* Pt6CoIrSi8 [Cm]: MS2 D(E) averaged from about 0.4 eV below to about 0.4 eV above E_F 0.240 states/eV per atom
* Zr3O [R-3c], P on the O site, sublattice concentration 1/8: DFT-PBEsol D(E) averaged from about 0.4 eV below to about 0.4 eV above E_F 0.667 states/eV per atom
* FeW [Pm-3m]: DFT (LDA) D(E) averaged from about 0.4 eV below to about 0.4 eV above E_F 1.107 states/eV per atom, spin polarization near the Fermi level 35.26 %, highest spin magnetic moment among all atomic sites 1.522 Bohr magnetons
* Hf2TiCN2 [P3m1], P on the C site, sublattice concentration 1/4: DFT-PBE D(E) averaged from about 0.4 eV below to about 0.4 eV above E_F 0.292 states/eV per atom